Compound & System & Method & Remark & Result \\
\hline
AlN & nearest-neighbor Ge_Al–V_N pair, charge -1, spin 1/2, about Cs symmetry, nucleus: N with 3 Al at 1.87 to 1.90 Å and 1 Ge at 2.01 Å, 4.37 Å from the atom with the most spin, mean of 2 alike & HSE & this charge is never the stable one & isotropic ¹⁴N hyperfine coupling a 10.8 MHz; axial ¹⁴N hyperfine coupling b (A∥ = a + 2b) 1.14 MHz; quadrupole coupling eQVzz/h of ¹⁴N 1.31 MHz; field-gradient asymmetry η 0.17; net spin on the atom (in its Voronoi cell) 0.025 electrons; net s spin on the atom (in its PAW sphere) 0.004 electrons \\
GaN & nearest-neighbor Ge_Ga–V_N pair, charge +1, spin 1/2, about C3v symmetry, nucleus: N with 4 Ga at 1.94 to 1.96 Å, 4.56 Å from the atom with the most spin, mean of 6 alike & HSE & - & isotropic ¹⁴N hyperfine coupling a 1.03 MHz; axial ¹⁴N hyperfine coupling b (A∥ = a + 2b) 0.20 MHz; quadrupole coupling eQVzz/h of ¹⁴N -0.07 MHz; net spin on the atom (in its Voronoi cell) 0.004 electrons; net p spin on the atom (in its PAW sphere) 0.002 electrons \\